[r2SCAN meta-GGA] hexagonal Zr2GaN [P6_3/mmc], neutral N vacancy (V(N)), N-rich: ΔE_f = 4.80 eV
[r²SCAN+rVV10] orthorhombic Ce4Ni3N7 (112) surface [Immm], no spin: E_surf = 1.76 J/m2
[r2SCAN meta-GGA] orthorhombic MgZnAlO2(BO3) [Pbam]: V/N = 9.1 A^3/atom
[r2SCAN meta-GGA] La12TiPd12Sn11 [Amm2]: V/N = 24.0 A^3/atom
[the study of a defect (r²SCAN+rVV10, along one configuration coordinate)] monoclinic AgCdBeAlS4 [Pc], Pd atom occupying an Ag lattice site (Pd(Ag)): total Huang-Rhys (HR) factor of the defect centre = 11.0, room-temperature linewidth of the acceptor emission band = 0.35 eV
[r2SCAN meta-GGA] rhombohedral Ti2W2AlC3 [R-3m], neutral Al vacancy (V(Al)), Al-rich: ΔE_f = 1.70 eV
[r2SCAN meta-GGA] triclinic Be8Ge8P15N [P1]: modulus of elasticity in shear = 73 GPa, Young modulus = 174 GPa
[r²SCAN+rVV10] rhombohedral silver bismuth telluride [R-3m]: formation energy per atom = -0.18 eV/atom